1. amorphous oxide of Ga and Zn in the atomic ratio 1:2, Zn atom (with a share of the trapped electrons; neighbours O at 1.95, 1.97 and 2.07 Å; nearest metal Zn at 2.48 Å; 1.73 Å from the defect) at an O vacancy (charge 0; the missing O was bonded to 4 Zn; nearest metals Zn at 1.4 Å, Zn at 1.4 Å, Zn at 1.7 Å, Zn at 3.1 Å and Zn at 3.4 Å): r²SCAN (remark: such values missed their lab check; a learned potential made the glass) ⁶⁷Zn quadrupolar coupling constant C_Q 24.3 MHz, electric field gradient asymmetry parameter 0.06
2. TiO2:Sc,P (rutile, 1 Sc_Ti + 1 P_Ti in 16 f.u.), lowest-energy supercell configuration found, free of stress, orthorhombic Fmm2, axes of the undistorted rutile cell, a ≤ b: PBEsol on r2SCAN+rVV10 geometries (remark: not checked against measurements) mean Z*aa(Ti) 6.10 e, ⟨Z*bb⟩ of Ti 6.10 e, average Born effective charge of Ti along the c axis 7.46 e, mean Z*aa(P) 5.67 e, ⟨Z*bb⟩ of P 5.67 e, average Born effective charge of P along the c axis 6.15 e